First-principles data

Task: estimate the MACE-MPA-0 (machine-learned potential) result for Ti2Sn in I4/mmm.
Answer: ΔH$_f$ -0.32 eV atom⁻¹

Task: estimate the HSE result for NaZnSb (sodium zinc antimonide) in P6$_3$mc (remark: doubtful: it includes the strain energy of another functional's geometry).
Answer: ΔH$_f$ -0.38 eV atom⁻¹

Q: What does AM05 give for Hf4SiGe3 in Pm?
A: The ΔH$_f$ is -0.78 eV atom⁻¹.

Task: estimate the LDA result for InVO$_4$-III.
Answer: ΔH$_f$ -2.28 eV atom⁻¹

Q: What does WC give for the W-Ru compound W$_5$Ru$_3$ in Cmmm (remark: doubtful: it includes the strain energy of another functional's geometry)?
A: The ΔH$_f$ is 0.10 eV atom⁻¹.

Q: What does LDA give for Pb4CdS5 in R-3m?
A: The ΔH$_f$ is -0.61 eV atom⁻¹.

Q: What does SCAN+rVV10 give for BaAlSb$_2$O$_8$ in P$\bar{3}$m1?
A: The ΔH$_f$ is -1.89 eV atom⁻¹.

Task: estimate the HSE result for the Nb-Pd compound NbPd$_2$ in I4/mmm.
Answer: ΔH$_f$ -0.52 eV atom⁻¹